Computed values

Within r2SCAN+rVV10, a top Hf atom (originally bonded to 5 O) carrying 2 hfac (the surface has 2 H on its O atoms) on amorphous HfO2 with an unpassivated surface (1.19 nm² cell) (remark: a state may be metastable; crowded by its periodic images; one patch of a glass that a learned potential made) is found to have a Bader charge on Hf of 2.78 e, a Q_Bader(ligands, total) of -1.60 e, a displacement of the Hf atom toward the vacuum of 0.28 Å, a shortest Hf–surface bond length of 2.05 Å and a CN of Hf to the surface (remaining bonds, excluding ligands) of 5.

Within r2SCAN+rVV10, a top Hf atom (originally bonded to 6 F) carrying 1 C2H5 (the surface has 1 F fewer) on a-HfF4 (1.39 nm² cell) (remark: one site of one small amorphous model) is found to have a Bader charge on Hf of 2.73 e, a Q_Bader(ligands, total) of -0.47 e, a displacement of the Hf atom toward the vacuum of 0.06 Å, a shortest Hf–surface bond length of 2.06 Å and a CN of Hf to the surface (remaining bonds, excluding ligands) of 4.

A top Hf atom (originally bonded to 6 F) carrying 3 C2H5 (the surface has 3 F fewer) on HfF4(100) (1.52 nm² cell) was studied in r2SCAN+rVV10, where its Bader charge on Hf equals 2.54 e, its Q_Bader(ligands, total) equals -1.48 e, its displacement of the Hf atom toward the vacuum equals 0.25 Å, its shortest Hf–surface bond length equals 2.13 Å and its CN of Hf to the surface (remaining bonds, excluding ligands) equals 4.

Within HSE, Hf_W–H_ad complex in free-standing monolayer 2H-WSe2 (remark: the same atoms are lower as another defect; such sites, shapes and spins missed their lab check) is found to have a Bader (QTAIM) charge of the Hf atom, q = -1 of 1.81 e, a nearest-neighbor distance of the H atom (to Se) in the -1 charge state of 1.62 Å and a Bader (QTAIM) charge of the H atom, q = -1 of -0.08 e.

A top Hf atom (originally bonded to 6 O) carrying 1 CF3COO (the surface has 1 H on its O atoms) on adsorbate-free m-HfO2(-111) (1.31 nm² cell) was studied in r2SCAN+rVV10, where its Bader charge on Hf equals 2.77 e, its Q_Bader(ligands, total) equals -0.78 e, its displacement of the Hf atom toward the vacuum equals 0.04 Å, its shortest Hf–surface bond length equals 2.07 Å and its CN of Hf to the surface (remaining bonds, excluding ligands) equals 6.

A top Hf atom (originally bonded to 6 F) carrying 3 hfac (the surface has 3 F fewer) on a-HfOF2 (1.39 nm² cell) was studied in r2SCAN+rVV10 (remark: a state may be metastable; crowded by its periodic images; one site of one small amorphous model), where its Bader charge on Hf equals 2.90 e, its Q_Bader(ligands, total) equals -2.15 e, its displacement of the Hf atom toward the vacuum equals 0.21 Å, its shortest Hf–surface bond length equals 2.06 Å and its CN of Hf to the surface (remaining bonds, excluding ligands) equals 4.

A Hf dopant on a Ti site (Hf_Ti) in lead zirconate titanate 50/50 (Pb2ZrTiO6) (space group R3m) was studied in r²SCAN, where its QTAIM charge of the Hf atom with the defect in the 0 charge state equals 2.70 e.

Hf on Ga's site in ZnInGaO4 (space group R3m) was studied in r²SCAN, where its QTAIM charge of the Hf atom with the defect in the +1 charge state equals 2.64 e.

Within HSE, Hf on Mo's site in free-standing monolayer 2H-MoTe2 (remark: such sites, shapes and spins missed their lab check) is found to have a Bader (QTAIM) charge of the Hf atom, q = -1 of 1.67 e, a N_↑ − N_↓ (q = -2) of 0.0 Bohr magnetons, a nearest-neighbor distance of the Hf atom (to Te) in the -2 charge state of 2.82 Å and a Bader (QTAIM) charge of the Hf atom, q = -2 of 1.66 e.

A Hf dopant on a Sn site (Hf_Sn) in dizinc stannate (Zn2SnO4) (space group P4_122) was studied in r²SCAN, where its QTAIM charge of the Hf atom with the defect in the 0 charge state equals 2.69 e.

Within r²SCAN, a Hf dopant on an Al site (Hf_Al) in aluminium arsenide (AlAs) is found to have a QTAIM charge of the Hf atom with the defect in the +1 charge state of 1.85 e.

A Hf dopant on a B site (Hf_B) in c-boron nitride was studied in r²SCAN, where its QTAIM charge of the Hf atom with the defect in the +1 charge state equals 2.28 e.